First-principles data

Y3ScO6 in R-3 was studied in r2SCAN, where its heat of formation equals -3.93 eV atom⁻¹.
A (010) slab of Ag4Al3 in Cm, no. 8 (4.4-Å-thick slab) was studied in vdW-DF-cx, where its WF equals 4.26 eV.
Within rVV10, a sheet of strontium dithionate in R3, no. 146 (1L) is found to have a heat of formation of -1.77 eV atom⁻¹.
Within rev-vdW-DF2, Cs substituting for Ba in BaPt4In in F-43m (1 in 4) is found to have a N(E) within ~0.4 eV of E_F of 0.456 states/eV per atom.
Te(P) (site 2 of 2) in Ga3PAs2 in P3m1, no. 156 (25% Te-doped) was studied in r2SCAN (remark: doubtful), where its total spin magnetic moment of the cell equals 0.222 Bohr magnetons and its largest local magnetic moment (spin contribution) equals 0.042 Bohr magnetons.
A (100) slab of LaPt3Sb in I4mm, no. 107 (12.5-Å-thick slab) was studied in r²SCAN+D3(BJ), where its N(E) within ~0.2 eV of E_F equals 0.502 states/eV per atom.
Within PET-OMAD-S (machine-learned potential), As substituting for S (site 1 of 4) in ZrTaMo2S8 in P-6m2 (1 in 32) (remark: doubtful: it includes the strain energy of another functional's geometry) is found to have a substitution energy E_sub of 2.34 eV.
A (101) slab of Zr4AuAs in P4/mcc, no. 124 (8.4-Å-thick slab) was studied in SevenNet-0 (machine-learned potential), where its specific surface energy equals 1.29 J/m^2.
plutonium ditelluride in P4/nmm, no. 129 was studied in PBEsol, where its lattice constant a equals 4.364 Å, its lattice constant c equals 8.720 Å, its ρ_calc equals 9.986 g/cm^3, its average distance from each atom to its closest neighbor equals 3.141 Å and its separation of the closest pair of atoms equals 3.086 Å.
A (110) slab of ScHfZn2 in Fm-3m, no. 225 (9.3-Å-thick slab) was studied in r²SCAN+SOC, where its WF equals 4.06 eV.
V(Al)^× (site 1 of 3) in Y4PtAl3 in Pmm2, no. 25 (32-atom cell, μ_i = μ_i(pure element)) was studied in r2SCAN, where its defect formation energy equals 1.28 eV.
Within HSE06, V(S)^× (site 2 of 2) in ordered CdS0.6Se0.4 in Imm2, no. 44 (30-atom supercell) is found to have a mean outward relaxation of the nearest neighbours around the defect of -0.243 Å and a maximum atomic displacement in the host lattice of 0.558 Å.
A neutral Au-on-Sb antisite (next to 2 Co) in Co3AuSb12 in R-3 (32-atom cell, from the pure elements) was studied in HSE06 (remark: doubtful: it includes the strain energy of another functional's geometry), where its defect formation energy equals 1.00 eV.
A (11-20) slab of ordered Mg0.5Cd0.5S in R3m, no. 160 (6.1-Å-thick slab) was studied in HSE06, where its average distance from each atom to its closest neighbor equals 2.425 Å, its geometric slab thickness excluding atomic radii equals 4.435 Å and its separation of the closest pair of atoms equals 2.358 Å.
A (010) slab of Sn3GeSi2 in Cm, no. 8 (H-capped slab of thickness 4.2 Å) was studied in HSE06, where its ionization potential equals 5.27 eV.
Within rev-vdW-DF2, a neutral W vacancy (next to 3 Se and 3 Te) in Ta2W2Se5Te3 in P1 (24-atom cell, from the pure elements) is found to have a defect formation energy of 1.77 eV.
Within PBEsol, ZrTiAs in I4/mmm, no. 139 is found to have a bulk elastic modulus of 149 GPa.
A sheet of CdI2-type silicon disulfide (1L) was studied in LDA, where its harmonic average of the effective mass of holes over crystal directions equals 0.318 mₑ.
beta-cristobalite silica in I-42d, no. 122 was studied in r2SCAN, where its heat of formation equals -3.05 eV atom⁻¹. Experimentally, SiO2 (cristobalite) has a formation enthalpy of -909.5 kJ/mol, or -3.142 eV/atom (298 K, marked uncertain).
Within r2SCAN, a (11-20) slab of Li4SrBi2 in R-3m, no. 166 (11.9-Å-thick slab) is found to have a calculated minimum vertical band gap of 1.048 eV.
Within HSE03, Sr2Ca2SiGe in Imma, no. 74 is found to have a calculated energy gap of 0.72 eV.
Within r2SCAN, Fr2Cs2CuBr3 in Cmmm, no. 65 is found to have a calculated energy gap of 2.44 eV.
BaAl4SeS6 in P1, no. 1 (dopants on mutually distant sites) was studied in DD-RSH-CAM, where its calculated largest energy gap near the Fermi level equals 4.696 eV and its calculated E_LUMO − E_HOMO equals 4.696 eV.
Within SCAN+rVV10, Pd(Ni) in BaNi2Cu3 in Cmcm, no. 63 (1-in-8 replacement) is found to have a N(E) within ~0.4 eV of E_F of 0.679 states/eV per atom.
Within PET-MAD-S 1.6 (machine-learned potential), Zn(Au) (site 1 of 2) in YAu3 in Pmmn, no. 59 (1-in-24 replacement) is found to have a substitution energy E_sub of 0.30 eV.
Within r2SCAN, Cd(In) in Zr3Pd2In in P4/mmm, no. 123 (1-in-4 replacement) is found to have a N(E) within ~0.4 eV of E_F of 0.887 states/eV per atom.
Pt8Bi in C2/m, no. 12 was studied in PBEsol, where its atomic volume equals 16.0 Å³/atom.
Fe substituting for Mg in MgLa2InN in P4/mmm (1 in 6) was studied in HISS, where its N(E) within ~0.4 eV of E_F equals 0.262 states/eV per atom, its spin polarisation near the Fermi level equals -3.23 %, its total spin magnetic moment of the cell equals 3.648 Bohr magnetons and its largest local magnetic moment (spin contribution) equals 3.218 Bohr magnetons.
Within PBEsol, YLuCl6 in Fm-3m, no. 225 is found to have a heat of formation of -2.26 eV atom⁻¹.
A (010) slab of Mg2Cd2ZnS5 in Cm, no. 8 (4.0-Å-thick slab) was studied in PBEsol+D3, where its EA equals 3.15 eV.
Within HSE06, a neutral Se vacancy (site 2 of 2) in RbCrSe2 in R3m (28-atom cell) (remark: doubtful) is found to have a calculated largest energy gap near the Fermi level of 0.799 eV.
In4AlGaAs4Sb2 in C2/m, no. 12 was studied in vdW-DF2, where its N(E) within ~0.4 eV of E_F equals 0.477 states/eV per atom.